rev-vdW-DF2//r2SCAN+rVV10 predicts that the reaction Ge2H6(g) → GeH3* + GeH3* (dissociative adsorption) at the two atoms of one dimer (bare Si and bare Si) on otherwise Cl-saturated Si(001)(2×1) (surface cell area 2.36 nm²) (remark: not checked against measurements) has a binding energy before reaction (negative if bound) of -0.78 eV and an E_rxn (product vs. separated reactants) of -2.44 eV.
r2SCAN+rVV10 gives the reaction O-Si(OEt)3* + H2O → O-Si(OH)(OEt)2* + EtOH (co-reactant's ligand exchange; following O-H* + Si(OEt)4 → O-Si(OEt)3* + EtOH; the grafted Si is bonded to one O of the surface) on a-SiO2 with 4.1 OH/nm² (surface cell area 1.45 nm²) (remark: not checked against measurements; one patch of a glass that a learned potential made) a binding energy before reaction (negative if bound) of -0.53 eV, an E_rxn (separated products vs. separated reactants) of 0.27 eV, a reaction energy at the most stable site found, from separated reactants to separated products of 0.05 eV, a reaction energy from separated reactants to adsorbed products, before desorption of -0.06 eV and an energy needed to release the adsorbed product into the gas phase of 0.32 eV.
HSE06-D3(BJ)//r2SCAN+rVV10 predicts that the reaction N-AlMe2* + H → N-AlMe(CH2)* + H2 (hydrogen abstraction by a radical; following N-H* + AlMe3 → N-AlMe2* + CH4; the grafted Al is bonded to one N and one NH2 of the surface) on AlN(10-10), with one NH2 on each top Al and one H on each top N (0.93 nm² cell) (remark: not checked against measurements; no other adsorption site was searched) has an initial-state adsorption energy ΔE_ads (negative if energetically favourable) of 0.01 eV.
HSE06-D3(BJ)//r2SCAN+rVV10 predicts that the reaction O-Sn(NMe2)3* + H2O → O-Sn(NMe2)2(OH)* + HNMe2 (co-reactant's ligand exchange; following O-H* + Sn(NMe2)4 → O-Sn(NMe2)3* + HNMe2; the grafted Sn is bonded to one O of the surface) on hydroxylated cubic bixbyite In2O3(111) with 3.4 bridging OH groups per nm² (surface cell area 1.78 nm²) (remark: not checked against measurements) has a binding energy before reaction (negative if bound) of -0.70 eV, an E_rxn (separated products vs. separated reactants) of -0.28 eV, a reaction energy from separated reactants to adsorbed products, before desorption of -1.56 eV and an energy needed to release the adsorbed product into the gas phase of 1.27 eV.
RPBE//r2SCAN+rVV10 predicts that the reaction GeH4(g) → GeH3* + H* (dissociative adsorption) at the two atoms of one dimer (bare Ge and bare Ge) on otherwise H-saturated Si(001)(2×1) (surface cell area 2.36 nm²) (remark: not checked against measurements) has a binding energy before reaction (negative if bound) of 0.05 eV and an E_rxn (product vs. separated reactants) of -1.25 eV.
HSE06-D3(BJ)//r2SCAN+rVV10 gives the reaction Ge-H* + Hf(NEtMe)4 → Ge-Hf(NEtMe)3* + HNEtMe (ligand exchange on a hydrogen-ended surface) on Ge(100) (2×1) surface with two H per dimer, one on each dimer atom (surface cell area 1.28 nm²) (remark: not checked against measurements) a binding energy before reaction (negative if bound) of -1.04 eV, an E_rxn (separated products vs. separated reactants) of -0.85 eV, a reaction energy from separated reactants to adsorbed products, before desorption of -1.20 eV and an energy needed to release the adsorbed product into the gas phase of 0.35 eV.
rev-vdW-DF2//r2SCAN+rVV10 gives the reaction SiH4(g) → SiH3* + H* (dissociative adsorption; SiH3 goes to the As atom and H to the Ga atom) at two bonded surface atoms (bare Ga and bare As) on (111)A-oriented GaAs with a clean 2×2 surface (surface cell area 1.66 nm²) (remark: not checked against measurements) a binding energy before reaction (negative if bound) of -0.19 eV and an E_rxn (product vs. separated reactants) of 0.24 eV.
r2SCAN+rVV10 predicts that the reaction N-H* + Hf(NMe2)4 → N-Hf(NMe2)3* + HNMe2 (first ligand exchange) on NH2/NH-terminated β-Si3N4(0001) (6.0 NH2 nm⁻², 6.0 NH nm⁻²) (surface cell area 1.50 nm²) (remark: not checked against measurements) has a binding energy before reaction (negative if bound) of -0.92 eV, an E_rxn (separated products vs. separated reactants) of -0.65 eV, a reaction energy from separated reactants to adsorbed products, before desorption of -0.77 eV and an energy needed to release the adsorbed product into the gas phase of 0.12 eV.